Computed values

Cu_1 on Nb(100)
functional: r2SCAN+rVV10
distance to the nearest Nb atom (at its lowest site): 2.68 Å
height above the clean surface's outermost atom (at its lowest site): 1.46 Å
Bader charge (at its lowest site): -0.72 e
magnitude of its Hirshfeld spin moment (at its lowest site): 0.00 μB